DFT results

formula	space group	case	functional	remark	result
alpha-Ga2O3	R-3c	interstitial As	DD-RSH-CAM	a lower state may be missing; the host's gap may be too wide; this method missed its lab check	(+1/+3) charge transition level above the VBM 4.44 eV; (+1/+3) charge transition level below the CBM 1.46 eV
wurtzite beryllia	-	Mo on the Be site (Mo_Be)	r²SCAN with HSE06 band edges	not converged with the cell's size; less sure for a partly filled d or f shell; an unsure finite-size correction; a charge may not be stable; the host's gap may be too narrow	(−4/−3) charge transition level above the VBM 8.82 eV; (−4/−3) charge transition level below the CBM 0.75 eV
C replacing one Se atom in isolated 1L puckered SnSe	-	-	r²SCAN+rVV10	one charge is never the lowest in HSE06 (negative U); an unsure charge correction; such values missed their lab check	(−2/−1) charge transition level above the VBM 0.87 eV; (−2/−1) charge transition level below the CBM 0.52 eV; (-1/-2) transition level referenced to vacuum -3.78 eV
HZO	Pc	N on the O site (N_O), an ordered alloy, in its lowest form at each charge	r²SCAN	not checked against measurements	(+1/+2) charge transition level above the VBM 1.02 eV; rate of change with pressure of ET − EV for the (+2/+1) level -9 meV/GPa; linear pressure coefficient of E_CBM − ε(+2/+1) 22 meV/GPa